Calculated properties

compound  system  theory  remark  result
Zn-Ta co-doped wurtzite AlN with 16.7% Zn and 8.33% Ta on the cation sites  no applied stress, one SQS realization with cell contents Al36Zn8Ta4N48  HSE06  not checked against measurements  a lattice parameter 3.165 Å; c-axis lattice parameter 5.040 Å
layered hexagonal AlN doped with 4.17 cat% Sc, held flat  no applied stress, one SQS realization with cell contents Al46Sc2N48  PBEsol  -  a lattice parameter 3.319 Å; c-axis lattice parameter 4.156 Å
perovskite SrTiO3 with 1 La for Sr and 1 Ga for Ti in 8 formula units  one quasi-random cell, stress-free, space group P1, pseudocubic axes a ≤ b ≤ c  LDA  not checked against measurements  unit cell parameter a 3.839 Å; b-axis length 3.842 Å; c-axis lattice constant 3.875 Å; V per formula unit 57.16 Å³; mean interoctahedral B–X–B bond angle 169.1 °; largest deviation of α, β or γ from 90° 0.2 °
CaHfO3 perovskite  (001) layer biaxially strained by +2%, P21/m space group, pseudocubic a axis no longer than b  r2SCAN+rVV10  not checked against measurements  unit cell parameter a 4.056 Å; b-axis length 4.056 Å; c-axis lattice constant 3.935 Å; V per formula unit 64.70 Å³; mean interoctahedral B–X–B bond angle 147.0 °; largest deviation of α, β or γ from 90° 1.9 °
wurtzite-type Al0.67Sc0.33N doped with zinc on 8.33% of the cation sites and oxygen on 8.33% of the anion sites  no applied stress, one SQS realization with cell contents Al28Sc16Zn4N44O4  PBEsol  not checked against measurements  a lattice parameter 3.291 Å; c-axis lattice parameter 4.919 Å
SrTiO3 perovskite  (111)-oriented film under 0% biaxial strain, space group R3c, pseudocubic setting with a ≤ b ≤ c  r2SCAN+rVV10  not checked against measurements; its symmetry isn't settled  unit cell parameter a 3.896 Å; b-axis length 3.897 Å; c-axis lattice constant 3.897 Å; V per formula unit 59.17 Å³; mean interoctahedral B–X–B bond angle 173.2 °
AlN in the wurtzite structure  (0001) film, +1% epitaxial strain  PBEsol  not checked against measurements  a lattice parameter 3.144 Å; c-axis lattice parameter 4.952 Å
layered hexagonal GaN doped with 33.3 cat% La, held flat  0% biaxial strain relative to the wurtzite phase's (0001) plane, one Ga32La16N48 SQS cell  PBEsol  not checked against measurements  a lattice parameter 3.431 Å; c-axis lattice parameter 5.974 Å
rutile TiO2 with 1 Al for Ti and 1 Ta for Ti in 8 formula units  lowest arrangement found, (110) film at 0% biaxial strain, space group Cm, the ideal rutile cell's axes a ≤ b  LDA  not checked against measurements; for one orientation of the dopants  unit cell parameter a 4.551 Å; b-axis length 4.551 Å; c-axis lattice constant 2.929 Å; V per formula unit 30.33 Å³; largest deviation of α, β or γ from 90° 0.3 °
Al-doped rocksalt Ga0.75Sc0.25N with 8.33% of the cation sites substituted  no applied stress, one SQS realization with cell contents Ga32Sc12Al4N48  LDA  -  a lattice parameter 4.241 Å
layered hexagonal (held flat) GaN with Y on 33.3% of the cation sites  clamped to the wurtzite phase's (0001) plane at +3% biaxial strain, one quasi-random Ga32Y16N48 cell  r2SCAN  not checked against measurements  a lattice parameter 3.507 Å; c-axis lattice parameter 4.919 Å
rutile TiO2 with 2 Al_Ti and 1 V_O per 8-f.u. cell  lowest-energy arrangement considered, (101) film with in-plane lattice parameters fixed to those of IrO2, SG P1, axes as in ideal rutile  PBEsol  not checked against measurements  unit cell parameter a 4.598 Å; b-axis length 4.473 Å; c-axis lattice constant 2.954 Å; V per formula unit 30.37 Å³; largest deviation of α, β or γ from 90° 1.8 °